DFT results

Within HISS, extra In atom at an interstitial site near the amorphous Al2O3/amorphous InGa3Zn2O8 interface (5.7 Å into the amorphous InGa3Zn2O8 from interface 2, bonded to 6 O at charge +3, bonded to 1 In + 3 O at charge +1) (remark: one site in one model; a metastable level in HSE06; the glass itself may hold the carrier; the same calculation in HSE06 missed its lab check) is found to have a trap energy ET − EV for the +2/+1 transition, with respect to the a-InGa3Zn2O8 valence band of 2.89 eV.

Within HSE, Ga_Hf point defect close to the interface of amorphous HfO2 on amorphous InGa3Zn2O8 (1.5 Å into the amorphous HfO2 from interface 2, at a site bonded to 6 O) (remark: one site in one model; a metastable level; includes a wider rearrangement of the stack; involves a charge at which the stack's own anions bond to each other; this method missed its lab check) is found to have a trap energy ET − EV for the +1/0 transition, with respect to the a-InGa3Zn2O8 valence band of 1.41 eV, a (+1/0) charge transition level below the CBM of amorphous InGa3Zn2O8 of 1.45 eV, a trap energy ET − EV for the +1/0 transition, with respect to the a-HfO2 valence band of 1.34 eV and a (+1/0) charge transition level below the CBM of amorphous HfO2 of 4.22 eV.